Computed values

crystal & system & method & remark & result \\
\hline
bare Cu(111) & reaction RuO4 → RuO3* + O* at a full inhibitor layer of benzenethiol (bound by PhSH → C6H5S* + ½ H2; 5.4 per nm²), less one molecule per cell,, 1.48 nm² cell, gas at 10 Pa & transition-state theory on r2SCAN+rVV10 & not checked against measurements; from a constrained structure, not a true saddle; the adsorbed precursor is ionized, so this holds only at about one per cell; the inhibitors move aside, over an unknown barrier; the top may be a constrained point on the way into the layer; with estimated vibrations & log10(r$_{net}$ / s⁻¹) per site at 150 °C, competing reactions neglected 0.4; log10(r$_{net}$ / s⁻¹) per site at 250 °C, competing reactions neglected 0.4; log10(r$_{net}$ / s⁻¹) per site at 350 °C, competing reactions neglected 0.5 \\
amorphous Si$_{3}$N$_{4}$, surface groups: 4.3 NH$_{2}$/nm² + 4.3 NH/nm² & reaction NH2* + EtOH → OEt* + NH3 (EtOH = ethanol), 1.16 nm² supercell, gas pressure 10 Pa & transition-state theory on ωB97M-V//r2SCAN+rVV10 & r2SCAN+rVV10 missed its lab check on sticking probabilities; its edge-sharing tetrahedra may be unusually reactive; one patch of a glass that a learned potential made; the slab has a lower form; with estimated vibrations & log10(r$_{net}$ / s⁻¹) per site at 150 °C, competing reactions neglected -11.2; log10(r$_{net}$ / s⁻¹) per site at 250 °C, competing reactions neglected -9.4; log10(r$_{net}$ / s⁻¹) per site at 350 °C, competing reactions neglected -8.1; log10(r$_{net}$ / s⁻¹) per site at 450 °C, competing reactions neglected -7.2 \\
amorphous HfO2 with 6.7 OH per nm² & reaction C5HF6O2* + H* → Hhfac at a full inhibitor layer of hexafluoroacetylacetone (enol) (bound by Hhfac + OH* → C5HO2F6* + H2O; 2.5 per nm²), 1.19 nm² cell & transition-state theory on optB88-vdW//r2SCAN+rVV10 & r2SCAN+rVV10 missed its lab check on layers' densities and losses; one patch of a glass that a learned potential made & log10(r$_{net}$ / s⁻¹) per site at 150 °C, competing reactions neglected -8.2; log10(r$_{net}$ / s⁻¹) per site at 250 °C, competing reactions neglected -3.0; log10(r$_{net}$ / s⁻¹) per site at 350 °C, competing reactions neglected 0.2; log10(r$_{net}$ / s⁻¹) per site at 450 °C, competing reactions neglected 2.2 \\
bare Ru(0001) & reaction Ta(NMe2)5 → C10H29N5Ta* + H* (by C-H scission; Ta(NMe2)5 = pentakis(dimethylamido)tantalum) at a full inhibitor layer of bis(dimethylamino)dimethylsilane (bound by SiMe2(NMe2)2 → SiC6H17N2* + ½ H2; 1.9 per nm²), less one molecule per cell,, 1.57 nm² cell, gas at 10 Pa & transition-state theory on r2SCAN+rVV10 & not checked against measurements; assumes that the H is carried off; with estimated vibrations & log10(r$_{net}$ / s⁻¹) per site at 150 °C, competing reactions neglected 3.9; log10(r$_{net}$ / s⁻¹) per site at 250 °C, competing reactions neglected 2.3; log10(r$_{net}$ / s⁻¹) per site at 350 °C, competing reactions neglected 0.9 \\
a-SiO$_{2}$ with an OH site density of 4.1 sites/nm² & reaction O-H* + Mo(NtBu)2(NMe2)2 → O-Mo(NtBu)2(NMe2)* + HNMe2 (Mo(NtBu)2(NMe2)2 = bis(tert-butylimido)bis(dimethylamido)molybdenum) at a full inhibitor layer of trimethoxy(propyl)silane (bound by Si(nPr)(OMe)3 + H* → SiC5H13O2* + CH4O; 2.8 per nm²), less one molecule per cell,, 1.45 nm² supercell, gas pressure 10 Pa & transition-state theory on HSE06-D3(BJ)//r2SCAN+rVV10 & not checked against measurements; one patch of a glass that a learned potential made; the slab has a lower form; with estimated vibrations & log10(r$_{net}$ / s⁻¹) per site at 150 °C, competing reactions neglected -5.7; log10(r$_{net}$ / s⁻¹) per site at 250 °C, competing reactions neglected -5.8; log10(r$_{net}$ / s⁻¹) per site at 350 °C, competing reactions neglected -5.8 \\
a-Al$_{2}$O$_{3}$ with an OH site density of 7.2 sites/nm² & reaction [C4H7O2]* + MoCl5 → Cl* + [C4H7O2]MoCl4* at a full inhibitor layer of butanoic acid (bound by nPrCOOH + OH* → C4H7O2* + H2O; 4.5 per nm²), 1.11 nm² supercell, gas pressure 10 Pa & transition-state theory on rev-vdW-DF2//r2SCAN+rVV10 & not checked against measurements; from a constrained structure, not a true saddle; in the adsorbed product the ligand only bridges to the surface; one patch of a glass that a learned potential made; the constraint may raise the top; the product can fall back, so it assumes a further step that takes 1 s; the slab has a lower form; with estimated vibrations & log10(r$_{net}$ / s⁻¹) per site at 250 °C, competing reactions neglected -11.3; log10(r$_{net}$ / s⁻¹) per site at 400 °C, competing reactions neglected -12.3; log10(r$_{net}$ / s⁻¹) per site at 550 °C, competing reactions neglected -12.9 \\
clean (110) surface of tungsten & reaction HfCpCl3 → Hf(C5H5)Cl2* + Cl* (HfCpCl3 = trichloro(cyclopentadienyl)hafnium), 1.13 nm² supercell, gas pressure 10 Pa & transition-state theory on r2SCAN+rVV10 & this method missed its lab check on sticking probabilities; an upper limit; no saddle was found; the adsorbed molecule has a nearly broken bond & log10(r$_{net}$ / s⁻¹) per site at 150 °C, competing reactions neglected 4.1; log10(r$_{net}$ / s⁻¹) per site at 250 °C, competing reactions neglected 4.1; log10(r$_{net}$ / s⁻¹) per site at 350 °C, competing reactions neglected 4.1; log10(r$_{net}$ / s⁻¹) per site at 450 °C, competing reactions neglected 4.0 \\